{"formula": "As3 Y1 Zr2", "sg": "Immm", "xc": "r²SCAN", "wavelength of the dip in reflectivity [nm]": 670, "R at the reflectance dip [%]": 31}
{"formula": "YCu2Al5", "sg": "Immm", "xc": "r²SCAN", "wavelength of the dip in reflectivity [nm]": 650, "R at the reflectance dip [%]": 59}